Formula  Symmetry  Functional  Result
Mg3FeSi2O8  Pmc21  r2SCAN+U shifted to the HSE06 gap  long-wavelength refractive index 1.69; electronic dielectric constant 2.86; refractive index at 589 nm 1.71; static electronic birefringence 0.018; optical anisotropy Δn (589 nm) 0.018; Abbe number 60
Sn(OH)Br  C2/m  r2SCAN+rVV10 shifted to the HSE06 gap  long-wavelength refractive index 2.27; electronic dielectric constant 5.15; refractive index at 589 nm 2.41; static electronic birefringence 0.377; optical anisotropy Δn (589 nm) 0.509; Abbe number 11
K2LiScBr6  Fm-3m  r2SCAN+rVV10 shifted to the HSE06 gap  long-wavelength refractive index 1.82; electronic dielectric constant 3.31; refractive index at 589 nm 1.87; Abbe number 24; photon energy at which the direct absorption coefficient reaches 1 μm⁻¹ 4.44 eV; computed optical absorption onset relative to Eg 0.11 eV
AgBi2VO6  R3  r2SCAN shifted to the HSE06 gap  long-wavelength refractive index 2.56; electronic dielectric constant 6.56; refractive index at 589 nm 2.81; static electronic birefringence 0.291; optical anisotropy Δn (589 nm) 0.449; Abbe number 5.4
CsTl2WCl8  P2/m  r2SCAN+U+rVV10 shifted to the HSE06 gap  long-wavelength refractive index 2.21; electronic dielectric constant 4.89; refractive index at 589 nm 2.04; static electronic birefringence 0.395; optical anisotropy Δn (589 nm) 0.175; photon energy at which the direct absorption coefficient reaches 1 μm⁻¹ 1.31 eV
Sc2Cr2O7  C2/m  r2SCAN+U shifted to the HSE06 gap  long-wavelength refractive index 2.08; electronic dielectric constant 4.34; refractive index at 589 nm 2.16; static electronic birefringence 0.126; optical anisotropy Δn (589 nm) 0.159; Abbe number 19
C15H10Cl2N2O2  P-1  r2SCAN+rVV10 shifted to the HSE06 gap  long-wavelength refractive index 1.94; electronic dielectric constant 3.76; refractive index at 589 nm 2.13; static electronic birefringence 0.638; optical anisotropy Δn (589 nm) 0.980; photon energy at which the direct absorption coefficient reaches 1 μm⁻¹ 2.80 eV
C6H4BO2Cl  C2/c  r2SCAN+rVV10 shifted to the HSE06 gap  long-wavelength refractive index 1.77; electronic dielectric constant 3.12; refractive index at 589 nm 1.81; static electronic birefringence 0.419; optical anisotropy Δn (589 nm) 0.466; Abbe number 25
FrPmSe2  R-3m  r2SCAN+rVV10 shifted to the HSE06 gap  long-wavelength refractive index 2.31; electronic dielectric constant 5.34; refractive index at 589 nm 2.47; static electronic birefringence 0.066; optical anisotropy Δn (589 nm) 0.088; photon energy at which the direct absorption coefficient reaches 1 μm⁻¹ 3.11 eV
Pb2HgO2Cl2  C2/m  r2SCAN+rVV10 shifted to the HSE06 gap  long-wavelength refractive index 2.22; electronic dielectric constant 4.92; refractive index at 589 nm 2.31; static electronic birefringence 0.055; optical anisotropy Δn (589 nm) 0.058; Abbe number 18
Pb2Mn2CrO9  P-1  r2SCAN+U shifted to the HSE06 gap  long-wavelength refractive index 2.42; electronic dielectric constant 5.88; refractive index at 589 nm 2.59; static electronic birefringence 0.106; optical anisotropy Δn (589 nm) 0.128; Abbe number 9.7
NbC2H6SeCl5  Cmc21  r2SCAN+rVV10 shifted to the HSE06 gap  long-wavelength refractive index 1.99; electronic dielectric constant 3.97; refractive index at 589 nm 2.13; static electronic birefringence 0.068; optical anisotropy Δn (589 nm) 0.091; photon energy at which the direct absorption coefficient reaches 1 μm⁻¹ 2.66 eV
CsGdNiO3  Cmcm  r2SCAN+U shifted to the HSE06 gap  long-wavelength refractive index 1.88; electronic dielectric constant 3.52; refractive index at 589 nm 1.92; static electronic birefringence 0.107; optical anisotropy Δn (589 nm) 0.126; Abbe number 28
SrLaAgTe3  C2/m  r2SCAN+rVV10 shifted to the HSE06 gap  long-wavelength refractive index 2.82; electronic dielectric constant 7.93; refractive index at 589 nm 3.33; static electronic birefringence 0.071; optical anisotropy Δn (589 nm) 0.160; photon energy at which the direct absorption coefficient reaches 1 μm⁻¹ 1.85 eV
PbPtH2F8  C2/m  r2SCAN+rVV10 shifted to the HSE06 gap  long-wavelength refractive index 1.66; electronic dielectric constant 2.77; refractive index at 589 nm 1.68; static electronic birefringence 0.113; optical anisotropy Δn (589 nm) 0.119; Abbe number 44
Ca2PdSnO6  P21/c  r2SCAN shifted to the HSE06 gap  long-wavelength refractive index 2.39; electronic dielectric constant 5.72; refractive index at 589 nm 2.59; static electronic birefringence 0.021; optical anisotropy Δn (589 nm) 0.029; photon energy at which the direct absorption coefficient reaches 1 μm⁻¹ 2.80 eV